Simulation summary

KBaVO4 (Pnma)
functional: r2SCAN meta-GGA
electron occupation of the 2p subshell per oxygen atom: 5.0
barycentre of the filled part of the O 2p band referenced to the valence band edge Ev: -1.50 eV

La4Ag3Au2 (P-3m1)
functional: r2SCAN meta-GGA
electron occupation of the 5d subshell per lanthanum atom: 2.4
occupied La 5d band center relative to the Fermi level: -2.03 eV
electron occupation of the 4f subshell per lanthanum atom: 0.2
occupied La 4f band center relative to the Fermi level: -1.99 eV
electron occupation of the 4d subshell per silver atom: 9.8
occupied Ag 4d band center relative to the Fermi level: -4.84 eV